First-principles data

Task: estimate the CCSD(T)//ωB97X-D3(BJ) result for the gas-phase dissociative electron attachment e⁻ + Te(vinyl)Cl → Te(vinyl) + Cl⁻ (remark: not checked against measurements).
Answer: thermochemical reaction threshold ΔE(0 K) -0.95 eV

Task: estimate the r2SCAN + Boltzmann transport with electron-phonon scattering result for LiMgPdSn (F-43m, No. 216) (remark: this method missed its lab check).
Answer: ρph(295 K) 8.21 μΩ·cm and λ_mfp at 295 K, from ρλ/ρe-ph 14.6 nm

Task: estimate the r2SCAN+rVV10 result for H2O adsorbate on the clean (110) surface of niobium (not dissociated, surface concentration 0.81E14 cm-2) (remark: at best metastable, as a reacted form is lower in r2SCAN+rVV10).
Answer: E_def(surface) 0.08 eV, ΔE_def of the adsorbate 0.04 eV, interaction energy of adsorbate and substrate frozen in their adsorbed geometries -0.97 eV, nonlocal dispersion component of E_ads -0.15 eV, adsorption-induced change in zero-point energy 0.07 eV and harmonic wavenumber of the highest-frequency adsorbate mode 3692 1/cm

Task: estimate the r2SCAN on HSE06 geometries result for a vacancy of Sr next to interstitial H in tetragonal SrTiO3 (I4/mcm) (charge 0, spin 1/2, about C1 symmetry, nucleus: O with 2 Ti at 1.88 to 2.09 Å and 2 Sr at 2.67 to 2.68 Å, 2.66 Å from the atom with the most spin) (remark: this charge is never the stable one; some of the distortion may be the host's own; in a test radical the isotropic part was over 25% off the all-electron value).
Answer: isotropic ¹⁷O hyperfine constant A_iso -13.0 MHz and ¹⁷O axial hyperfine parameter b with A∥ = a + 2b -13.8 MHz

Q: What does DD-r2SCAN give for Al on Zr's site in monoclinic ZrO2 (P21/c) (net spin 1 μB at charge 0 and 0 μB at charge -1) (remark: the same atoms are lower as another defect; such values missed their lab check)?
A: The Eem for electron capture at q = 0 (vertical, if radiative) is 3.14 eV.

Task: estimate the RPBE//r2SCAN+rVV10 result for the removal of one surface atom as SiI4(g) on originally adsorbate-free NiSi(010) (space group setting Pnma, shortest cell edge b) after an uptake of 10.6 I atoms/nm² (surface area of 1.13 nm² per cell) (remark: not checked against measurements; a rebuilt layer, which a real surface needn't reach; an upper bound; the starting surface has a lower form).
Answer: E_rem, lowest value among the sites found, any ligands sourced from the surface -1.04 eV

Q: What does HSE06 hybrid DFT give for low-density amorphous InGaZnO4 (5.53 g/cm³) with one O atom replaced by N (at an O position whose bonds to In were 2.13, 2.16, 2.22 and 2.34 Å long before the defect was created) (remark: a learned potential made the glass; not checked against measurements, and a related check on crystals missed; one site in one model)?
A: The charge-state transition level (+1/-1) referenced to the VBM is 1.44 eV.

Task: estimate the RPBE//rev-vdW-DF2 result for atomic H adsorbed on Al-terminated Al3Ta(110) (remark: the same calculation in rev-vdW-DF2 missed its lab check).
Answer: energy of formation from H2(g) 0.14 eV

Q: What does DFT (PBEsol) give for Al_4 adsorbed on 4H-SiC(0001) precovered with 1 ML of H (one atop each topmost Si) (no chemical reaction with the support) (remark: the same calculation in r2SCAN+rVV10 missed its lab check; a larger cell may hold a lower, longer shape)?
A: The energy of the heaped or upright form less the flat-lying form is 0.41 eV.

Q: What does HSE06-D3(BJ)//r2SCAN+rVV10 give for the reaction O-MoCl4* + H2 → O-MoHCl3* + HCl (co-reactant's ligand exchange; following O-H* + MoCl5 → O-MoCl4* + HCl; the grafted Mo is bonded to one O of the surface) on α-cristobalite SiO2(101) with 4.9 single silanols per nm² (1.63 nm² cell) (remark: r2SCAN+rVV10 missed its lab check on barriers)?
A: The activation energy from the adsorbed state is 1.01 eV, the apparent activation energy (TS relative to the separated reactants) is 0.92 eV, the reverse barrier from the adsorbed products is 0.50 eV and the overall barrier height, largest energy difference between any state and a later, higher one, counting desorption is 1.01 eV.

Task: estimate the r2SCAN+rVV10 result for the band of the Si-H stretch of SiH3 bonded to C (the lower in wavenumber of 2 such; 2 modes per cell) at the reacting site after the step SiH4(g) → SiH3* + H* (at the two atoms of one dimer (bare Si and bare C)) on clean Si(001)-2×1 (2.4 nm² cell) (remark: the structure has an imaginary mode, so may not be a minimum; the product may have lower forms).
Answer: intensity-weighted mean harmonic frequency 2176 1/cm, band position with Morse anharmonic correction 2098 1/cm and ω_harm (D in place of H) 1562 1/cm

Task: estimate the r2SCAN-D4//PBE0-D3(BJ) result for the gas-phase reaction AlH2(acac) → AlH(CH3C(O)CHC(CH2)O) + H2 (acac: acetylacetonate) (remark: the same calculation in ωB97M-V missed its lab check).
Answer: reaction enthalpy at 298 K 122.3 kJ mol⁻¹

Q: What does rev-vdW-DF2 give for an adsorbed tin cluster of 6 atoms on clean α-Al2O3(0001) (lowest total energy among the structures sampled, no cluster-surface reaction) (remark: the same calculation in r2SCAN+rVV10 missed its lab check)?
A: The per-atom dissociation energy of the supported cluster into isolated adatoms is 1.05 eV, the energy to remove one atom from the cluster as an isolated adatom is 1.43 eV, the dissociation energy into adsorbed 4-atom and 2-atom clusters is 1.51 eV and the dissociation energy into adsorbed 3-atom and 3-atom clusters is 1.08 eV.

Q: What does ωB97M-V//ωB97X-D3(BJ) give for the gas-phase dissociative ionization e⁻ + BCl2(OMe) → BCl2⁺ + OCH3 + 2 e⁻ (remark: not checked against measurements)?
A: The thermochemical reaction threshold ΔE(0 K) is 13.06 eV.

Task: estimate the RPBE on r2SCAN+rVV10 geometries result for an Ni adatom on a free-standing 1H-MoS2 monolayer with a single top-side S vacancy, biaxially stretched by 2% (remark: the same calculation in r2SCAN+rVV10 missed its lab check).
Answer: E_bind at the most favourable binding site, free-atom reference, positive when bound 3.70 eV, energy at the top of the pass-through barrier, relative to the atom far from the sheet -0.26 eV, energy of the lowest-energy site referenced to the adatom on the pristine sheet -0.96 eV and energy relative to an adatom on the pristine sheet at the transition state for passing through 2.47 eV

Task: estimate the rev-vdW-DF2 result for B_Se point defect in suspended monolayer 1T-PtSe2 (remark: such values missed their lab check).
Answer: charge-state transition level (+1/0) referenced to the VBM -0.03 eV, charge-state transition level (+1/0) under the CBM 1.33 eV, defect level ε(+1/0) with respect to the vacuum level -5.89 eV, charge-state transition level (0/-1) referenced to the VBM 0.75 eV, charge-state transition level (0/-1) under the CBM 0.56 eV and defect level ε(0/-1) with respect to the vacuum level -5.11 eV

Q: What does LC-ωPBE-D3(BJ)/SMD//B3LYP-D4 give for the aqueous reaction HCl + Ge(OH)3(NHGeH3) → GeH3(NH2) + GeCl(OH)3 (undissociated molecules at 1 mol/L in pure water, no explicit solvent) (remark: checked against only a few measurements)?
A: The Gibbs free energy of reaction at 25 °C is -35.7 kJ mol⁻¹.

Q: What does r2SCAN+rVV10 give for one Mo atom on free-standing monolayer 1T-PtSe2 with one Se vacancy in the upper face (where it lands from below) (remark: the spin state depends on the k-mesh)?
A: The local magnetic moment on the Mo atom from Hirshfeld partitioning is 3.90 μ_B and the total spin magnetic moment is 6 μ_B.

Q: What does HSE06 hybrid DFT give for NaLi5Sn4 (R3m) (r2SCAN structure)?
A: The average carrier speed at the Fermi level is 6.14 ×10⁵ m/s.

Q: What does ωB97M-V/SMD//B3LYP-D4 give for the aqueous cleavage of the P-O bond of [PH(O)2-OCH2CH3]⁻ by acid hydrolysis with H3O⁺ (with 3 extra water molecules treated explicitly, 1 mol L⁻¹ etchant, direct pathway involving no adduct) (remark: this method missed its lab check)?
A: The gas-phase electronic contribution to the activation free energy at 25 °C is -423.9 kJ mol⁻¹, the implicit-solvent correction to the activation free energy at 25 °C is 458.9 kJ mol⁻¹, the vibrational zero-point term in the activation Gibbs energy at T = 25 °C is 12.5 kJ mol⁻¹, the ΔH‡_thermal (25 °C, excl. ZPE) is -2.9 kJ mol⁻¹ and the −TΔ‡S (25 °C) is 58.5 kJ mol⁻¹.

Task: estimate the PBEsol + harmonic transition-state theory on rescaled r2SCAN geometries and vibrations result for F_i migration in Pd2Si (P-62m, No. 189) (slowest diffusion direction, parallel to the (001) plane) (remark: not checked against measurements).
Answer: log10 of the diffusion coefficient in m²/s at 100 °C -34.5, log10 of the diffusion coefficient in m²/s at 400 °C -22.2, log10 of the diffusion coefficient in m²/s at 800 °C -16.4, apparent activation energy of the diffusion coefficient at 400 °C 2.05 eV and common logarithm of the diffusion frequency factor D₀ in m²/s at 400 °C -6.8

Q: What does CCSD(T)//ωB97X-D3(BJ) give for the gas-phase dissociative electron attachment e⁻ + C6H5I → C6H4I (SMILES Ic1[c]cccc1) + H⁻ (parent molecule: iodobenzene) (remark: not checked against measurements)?
A: The thermochemical reaction threshold ΔE(0 K) is 4.10 eV.

Q: What does RPBE//rev-vdW-DF2 give for cyclo[C(C(CH)(CH3))CHCHC(CH2)CHCH](ads) → cyclo[C(C(C)(CH3))CHCHC(CH2)CHCH](ads) + H(ads) on Ru(0001) (remark: not checked against measurements)?
A: The reaction energy relative to isolated adsorbed species, without coadsorbate interactions is -0.39 eV.

Q: What does r2SCAN meta-GGA give for SiGe (F-43m) at a substitutional B doping level of 7.3×10²⁰ cm⁻³ (Ge-site dopant fraction x = 3.12%) (neutral dopants periodically arranged in the ordered alloy, cell fixed to the undoped r2SCAN one, site point group -43m) (remark: not checked against measurements)?
A: The average distance from B to its nearest neighbors is 2.097 Å, the displacement of the B atom from its ideal lattice site is 0.00 Å and the mean nearest-neighbour distance at the substitution site in the pristine host is 2.402 Å.